First-principles data

Task: estimate the PBEsol result for a tetragonal MgPt2Ti2(100) slab (P4/mbm) (11.3 Å film).
Answer: density of states within about 0.2 eV of the Fermi level 1.279 states/eV per atom

Task: estimate the SG4 result for a (100) film of BaPdSn3 (about 10 Å thick) (remark: doubtful).
Answer: density of states within about 0.2 eV of the Fermi level 0.449 states/eV per atom

Q: What does PBEsol give for trigonal Al2CNTa4 (P-3m1)?
A: The density of states within about 0.2 eV of the Fermi level is 0.273 states/eV per atom, the shear modulus (Hill average) is 124.6 GPa, the Young's modulus (Hill average) is 313.1 GPa, the elastic constant C11 is 353.8 GPa, the elastic constant C12 is 142.7 GPa and the elastic constant C13 is 144.3 GPa.

Task: estimate the LDA result for an orthorhombic Cu3Ni(001) slab (Pmmn) (12.9 Å film) (remark: doubtful).
Answer: density of states within about 0.2 eV of the Fermi level 0.436 states/eV per atom

Q: What does HISS give for the (001) surface of Pd4Ag (Immm) (13.8 Å film)?
A: The density of states within about 0.2 eV of the Fermi level is 0.790 states/eV per atom.

Task: estimate the PBEsol result for a hexagonal Al3Nb2Ni(10-10) slab (P63/mmc) (8.9 Å film).
Answer: density of states within about 0.2 eV of the Fermi level 0.657 states/eV per atom

Q: What does HSE06+D3(BJ) give for a two-dimensional crystal of rhombohedral AsSe3Sn (R3m) (2 layers)?
A: The density of states within about 0.2 eV of the Fermi level is 0.413 states/eV per atom.

Q: What does LDA give for a hexagonal Hg2U(10-10) slab (P6/mmm) (17.6 Å film)?
A: The density of states within about 0.2 eV of the Fermi level is 2.038 states/eV per atom, the spin polarisation near the Fermi level is 55.87 % and the largest spin moment on one atom is 2.500 μB.

Q: What does mTASK give for Ni2CuAl3 (P4/mmm)?
A: The density of states within about 0.2 eV of the Fermi level is 0.290 states/eV per atom.

Task: estimate the HISS+SOC result for BaMgAuGa2 (Imm2).
Answer: density of states within about 0.2 eV of the Fermi level 0.394 states/eV per atom

Task: estimate the WC result for hexagonal AsPd2Te (P-6m2).
Answer: density of states within about 0.2 eV of the Fermi level 0.523 states/eV per atom

Task: estimate the TM result for a monoclinic C2PS3Y6(010) slab (C2/m) (11.3 Å film).
Answer: density of states within about 0.2 eV of the Fermi level 0.491 states/eV per atom

Task: estimate the PBEsol result for the (10-10) surface of W2Co3Ni3 (R32) (9.7 Å film).
Answer: density of states within about 0.2 eV of the Fermi level 1.024 states/eV per atom

Q: What does optB86b-vdW give for a thin (10-11)-oriented layer of AgCu2Sn4 (about 7 Å thick (on the ordered crystal's own axes), with Bi for the outermost Sn)?
A: The density of states within about 0.2 eV of the Fermi level is 0.352 states/eV per atom.

Task: estimate the LDA result for a D019 SnTi3(10-11) slab (3.4 Å film).
Answer: density of states within about 0.2 eV of the Fermi level 1.605 states/eV per atom

Task: estimate the HSEsol result for an orthorhombic Mg4Sn3(100) slab (Immm) (6.5 Å film).
Answer: density of states within about 0.2 eV of the Fermi level 0.387 states/eV per atom

Task: estimate the PBEsol result for a trigonal Al3Ru6TaTi2(10-10) slab (P-3m1) (11.1 Å film).
Answer: density of states within about 0.2 eV of the Fermi level 0.482 states/eV per atom

Q: What does HSE06 give for a thin (10-10)-oriented layer of Cu2In3Mg3Rh (about 13 Å thick (on the ordered crystal's own axes))?
A: The density of states within about 0.2 eV of the Fermi level is 0.386 states/eV per atom.

Q: What does r2SCAN give for a tetragonal BiCa(110) slab (P4/mmm) (13.1 Å film)?
A: The density of states within about 0.2 eV of the Fermi level is 0.443 states/eV per atom.

Task: estimate the HSE12s result for a thin (0001)-oriented layer of Al2Cu2Ni (about 10 Å thick (on the ordered crystal's own axes), with In for the outermost Al).
Answer: density of states within about 0.2 eV of the Fermi level 0.363 states/eV per atom

Q: What does HISS give for a thin (100)-oriented layer of Sn2YZn (about 9 Å thick, with Ge for the outermost Sn)?
A: The density of states within about 0.2 eV of the Fermi level is 0.331 states/eV per atom.

Task: estimate the r2SCAN result for a thin (001)-oriented layer of La5RuTe4 (about 10 Å thick (on the ordered crystal's own axes)).
Answer: density of states within about 0.2 eV of the Fermi level 0.674 states/eV per atom

Q: What does r2SCAN give for a tetragonal CuNiP2Sr(100) slab (I-4m2) (8.0 Å film)?
A: The density of states within about 0.2 eV of the Fermi level is 0.501 states/eV per atom.

Q: What does PBEsol give for a tetragonal AuCu2Mg(100) slab (I4/mmm) (3.9 Å film)?
A: The density of states within about 0.2 eV of the Fermi level is 0.425 states/eV per atom.